Crystal	System	Theory	Remark	Result
the gas-phase dissociation AlMe2(CH2tBu)⁺ → AlMe(CH2tBu) + CH3⁺	-	ωB97M-V//ωB97X-D3(BJ)	not checked against measurements	ΔE_diss(0 K) 5.19 eV
amorphous InGaZnO_x (In/Ga/Zn molar ratio 10/1/1)	O atom (bonded to 4 In; to 3 In without the defect; 3.89 Å from the defect) at an O vacancy holding two H (charge 0; as two H on metals; the missing O was bonded to 3 In and 1 Zn; nearest metals In at 2.1 Å, In at 2.2 Å, Zn at 2.3 Å, In at 3.1 Å and In at 3.2 Å)	LAK on r²SCAN geometries	such values missed their lab check; a learned potential made the glass	¹⁷O NMR quadrupolar coupling parameter C_Q 3.41 MHz